First-principles data

crystal & space group & case & functional & result \\
\hline
NaPtAsS2 & P21, monoclinic & - & HSE06 & calculated energy band gap 2.49 eV \\
Ta2CSe & P4/nmm & - & r2SCAN & calculated energy band gap 0.00 eV \\
Ag5GaSi2O8 & P-4, tetragonal & - & r2SCAN & ρ 6.05 g/cm³; energy relative to the most stable decomposition products 58 meV atom⁻¹; cohesive energy of the solid 4.55 eV per atom \\
ordered In0.5Al0.5Te & C2/c, monoclinic & - & HSE06 & calculated E_g (direct) 0.74 eV \\
InGaO3 & Pna21, orthorhombic & - & HSE06 & smallest vertical energy difference, up to 5 eV, between the electron band and the next band near the conduction band edge in HSE06 2.47 eV \\
Y2MnRh5B2 & P4/mbm, tetragonal & elements: metals & r2SCAN & minimum anti-site pair energy 1.09 eV \\
orthorhombic LaYO3 & Pnma, orthorhombic & - & r2SCAN & V/N 15.3 Å3/atom \\
LaB3O6(001) surface & C2/c, monoclinic & - & G0W0@r2SCAN, with the vacuum from r2SCAN & IP (G0W0, most stable surface) 8.55 eV; one-shot GW electron affinity at the most stable facet -0.29 eV \\